When the etch step (*O)SiF3 + HF(g) → *OH + SiF4(g) (HF breaking the last Si-O back bond, with a neighbouring group of the surface as the proton's relay; once the site has reacted with 2 HF) on amorphous SiO₂ surface with an OH density of 4.1 nm⁻² (reactant-state bonds at one Si centre: r(Si–F) = 1.56/1.57/1.57 Å, r(Si–O) = 1.60 Å, cell area = 1.45 nm²) is calculated with r2SCAN+rVV10 (remark: not checked against measurements; one patch of a glass that a learned potential made; one site of one small amorphous model; the surface is metastable, as it has a lower form), the adsorption energy before reaction (negative if bound) is -0.65 eV, the reaction energy (from the separated reactants to the separated products) is -0.21 eV, the reaction energy (from the separated reactants to the adsorbed products, before desorption) is -0.56 eV and the desorption energy of the gaseous product is 0.35 eV.
When amorphous HfO₂ with an initial OH coverage of 6.7 nm⁻², after substitution of 3.3 OH/nm² by Cl (1.20 nm² slab cell) is calculated with RPBE//r2SCAN+rVV10 (remark: a rebuilt layer, which a real surface needn't reach; one patch of a glass that a learned potential made), the shift of the vacuum level from the unmodified surface (against the potential deep in the slab) is 1.41 eV.
We ran optB88-vdW//rev-vdW-DF2 on the surface reaction cyclo[CH(SiCl₂)CHCHCHCH](ads) → cyclo[CH(SiCl)CHCHCHCH](ads) + Cl(ads) on CoSi(100) with mixed Co/Si termination (remark: the same calculation in rev-vdW-DF2 missed its lab check) and found that its activation barrier from the adsorbed reactant is 0.29 eV.
We ran RPBE//rev-vdW-DF2 on the reaction RuCl(CO)* → RuCl* + CO* on Ru(0001) (remark: this method puts whole depositions too far uphill) and found that its reaction energy (each species adsorbed separately) is -0.23 eV.